Simulation summary

At the r²SCAN+rVV10 level, TiBr4 adsorbed on Si(100)-2×1:H, with a single H on every dimer atom (slab cell with a surface area of 1.18 nm²) shows an adsorption-induced change in cell dipole moment, positive with the positive end outward of -0.02 e Å, a ZPE correction to the adsorption energy of 0.01 eV and an entropy change on adsorption (harmonic approximation, 250 °C, 1 bar) of -168 J/(mol K).
At the r²SCAN+rVV10 level, (ethylcyclopentadienyl)(pyrrolyl)ruthenium adsorbed on amorphous MoO3 with 4.1 OH/nm² (model of the native oxide on Mo) (slab cell with a surface area of 1.46 nm²) (remark: one patch of a glass that a learned potential made) shows an adsorption-induced change in cell dipole moment, positive with the positive end outward of 1.05 e Å, a ZPE correction to the adsorption energy of 0.03 eV and an entropy change on adsorption (harmonic approximation, 250 °C, 1 bar) of -197 J/(mol K).